First-principles data

r2SCAN+rVV10 predicts that a surface N atom (bonded to H and 2 Si; 0.2 Å below the surface's top heavy atom; one of 9 alike) of β-Si3N4(0001) with 6.0 Si-H and 6.0 NH per nm² has a d_N-H of 1.01 Å and a d_N-Si of 1.72 Å.